At the hybrid DFT (HSE06) level, SrCa4O5 (R-3m) shows a formation energy per atom of -2.93 eV atom⁻¹. At the DFT (r2SCAN) level, olivine InLiGeO4 shows a formation energy per atom of -1.98 eV atom⁻¹. According to r2SCANh, triclinic TaHfInO6 (P-1, triclinic) has a formation energy per atom of -2.99 eV atom⁻¹. According to DFT-PBE, orthorhombic Nb3Ta2B6 (Cmmm, orthorhombic) has a formation energy per atom of -0.81 eV atom⁻¹. According to DFT-PBE, cubic Laves phase Ru2Pu has a formation energy per atom of -0.10 eV atom⁻¹. According to DFT-PBE, tetragonal Be3Cu (P-4m2, tetragonal) has a formation energy per atom of -0.11 eV atom⁻¹. According to r2SCAN+U, GeVBr2Cl2 (I212121) has a formation energy per atom of -1.05 eV atom⁻¹. At the DFT (r2SCAN) level, SrRh2Cu3 (Cmmm) shows a formation energy per atom of -0.14 eV atom⁻¹.